- LaAc2GaN3 (space group R-3m): DFT (r2SCAN) energy of formation -1.2 eV per atom
- La2Te3 (space group Fddd): r2SCAN+rVV10 energy of formation -1.8 eV per atom [lab value: La2Te3 (I-43d): formation enthalpy -784.9 kJ/mol]
- RbBa2AgHg2Se2S2F2 (space group C2/m): DFT (r2SCAN) energy of formation -1.7 eV per atom
- Mg3ZnS4 (space group P-43m): DFT (r2SCAN) energy of formation -1.5 eV per atom
- BaMn3Ti18O38 (space group R-3): r2SCAN+U energy of formation -3.2 eV per atom
- BaCaHf2O6 (space group R3): hybrid DFT (HSE06) energy of formation -3.4 eV per atom
- Nb10Ge7 (space group P-31m): DFT (r2SCAN) energy of formation -0.5 eV per atom
- Li4BaAl6O12 (space group I-43m): DFT (r2SCAN) energy of formation -2.9 eV per atom
- Mg3Zn16AlO(OH)20F19 (space group P1): DFT (r2SCAN) energy of formation -2.0 eV per atom
- Ti3C (space group P-3m1): DFT (r2SCAN) energy of formation -0.5 eV per atom
- silver hexafluorotantalate (space group P42/mcm): DFT (r2SCAN) energy of formation -3.0 eV per atom
- Ni2GeSi (space group Pmn21): DFT (LDA) energy of formation -0.5 eV per atom